First-principles data

Compound  Case  Method  Remark  ⁶⁷Zn quadrupolar coupling constant C_Q [MHz]
low-density non-crystalline InGaZnO4 (mass density 5.53 g/cm³)  Zn atom (bonded to 4 O; 3.37 Å from the defect) at interstitial H (charge +1; as a hydroxyl; nearest metals Zn at 2.5 Å, Zn at 2.5 Å, In at 2.8 Å, Zn at 3.4 Å and In at 3.5 Å)  LAK on r²SCAN geometries  such values missed their lab check; a learned potential made the glass  46.4